Computed values

r2SCAN+rVV10//rev-vdW-DF2 run on ALD surface step N2H4* + O* → NH2NH* + OH* on Ru(0001) with 11.8 nm⁻² of preadsorbed O, slab cell with a surface area of 1.02 nm² (remark: not checked against measurements) finished: reaction energy (each species adsorbed separately) = -0.40 eV
rev-vdW-DF2//r2SCAN+rVV10 run on Cu(111) at a terrace loading of 1.1 I/nm², etch step *CuI + *I → CuI2(g) (the Cu is an adatom, and takes I from the terrace), 0.88 nm² slab cell (remark: not checked against measurements; its electronic state is in doubt; the open-shell product is less sure) finished: reaction energy (to the separated products) = 3.14 eV, desorption energy of the gaseous product = 3.31 eV
r2SCAN on r2SCAN+rVV10 geometries run on a-MgAl2O4, reaction Al-O + H2O → Al-OH + H-O of one molecule with one Al-O bond, at a representative 1.91 Å Al–O bond, attacked Al coordinated by 6 O, leaving O by 3 Al and 1 Mg at 91°, 95° and 166° to the bond (remark: the same calculation in r2SCAN+rVV10 missed its lab check on reaction energies; a learned potential made the glass; other bonds change too; the search is unsure in glasses with a metal) finished: reaction energy (from the free gas and the empty glass, negative if favourable) = 0.09 eV
rev-vdW-DF2 run on reaction of adsorbed hfac with adsorbed CH3OH to give adsorbed Hhfac and adsorbed CH3O on Rh(211), Hhfac: hexafluoroacetylacetone (enol), hfac: hexafluoroacetylacetonate (remark: not checked against measurements) finished: reaction energy (each species adsorbed separately) = -0.36 eV
ωB97M-V//r2SCAN+rVV10 run on hydroxylated monoclinic ZrO2(-111), with 4.5 bridging OH per nm², reaction OH* + CF3COOH → O2CCF3* + H2O (surface group's replacement), 1.33 nm² cell (remark: not checked against measurements; the product isn't quite the equation's) finished: reaction energy (from the separated reactants to the separated products) = -1.01 eV, reaction energy (from the separated reactants to the adsorbed products, before desorption) = -2.00 eV, desorption energy of the gaseous product = 0.99 eV
RPBE//rev-vdW-DF2 run on *MoO2Cl → *MoOCl + *O over Mo(111) (remark: this method puts whole depositions too far uphill) finished: reaction energy (each species adsorbed separately) = 0.42 eV
optB88-vdW//rev-vdW-DF2 run on the reaction acac* + HCOOH* → Hacac* + HCOO* on Ir(211), Hacac: acetylacetone (enol), acac: acetylacetonate (remark: not checked against measurements) finished: reaction energy (each species adsorbed separately) = -0.60 eV
RPBE//rev-vdW-DF2 run on *CCHCHCHCC → *CCCHCHCC + *H on the Al/Ni-terminated NiAl(110) facet (remark: not checked against measurements) finished: reaction energy (each species adsorbed separately) = 0.47 eV
optB88-vdW//rev-vdW-DF2 run on the reaction SiCl2OC(CH3)(CHC(CH3)(O))* → SiClOC(CH3)(CHC(CH3)(O))* + Cl* on Ni/Si-terminated NiSi(111) (remark: not checked against measurements; the surface itself rearranges) finished: reaction energy (each species adsorbed separately) = -0.19 eV
optB88-vdW//rev-vdW-DF2 run on the reaction Si3H8* + Cl* → SiH3SiH2SiH2* + HCl* on Si-terminated C54-TiSi2(111) precovered with 10.3 Cl per nm², 1.36 nm² cell (remark: not checked against measurements; the surface itself rearranges; the layer rearranges into a lower form than its reference; an adsorbed state may be short-lived; it may split as it lands; the layer has a lower arrangement that the search missed; may include a further rebuilding of the surface) finished: reaction energy (each species adsorbed separately) = 0.98 eV
r2SCAN+rVV10//rev-vdW-DF2 run on *Al(C2H5)Cl2 → *Al(C2H5)Cl + *Cl on the Al/Rh-terminated RhAl(110) facet (remark: this method puts whole depositions too far uphill) finished: reaction energy (each species adsorbed separately) = -0.03 eV
optB88-vdW//rev-vdW-DF2 run on the reaction cyclo[CH2CH2CH2CH2CH2CH]* → cyclo[CH2CH2CH2CH2CHCH]* + H* on Si-terminated TiSi(210) (axes b < c < a) (remark: not checked against measurements) finished: reaction energy (each species adsorbed separately) = 0.26 eV